{"formula": "O vacancy with added H and OH near the interface of nitrided SiO2 on the polar faces of 4H-SiC", "case": "depth 0.9 Å in the nitrided amorphous SiO2 from interface 1 with the Si-face (0001) 4H-SiC", "xc": "hybrid DFT (HSE06)", "remark": "one site in one model; a lower structure may be missing; not checked against measurements", "passivation reaction energy (negative if exothermic) exchanging atoms with H2 molecules and O2 molecules (Fermi level at mid-gap of 4H-SiC) [eV]": -4.42, "passivation reaction energy (negative if exothermic) from H2O (Fermi level at mid-gap of 4H-SiC) [eV]": -1.80}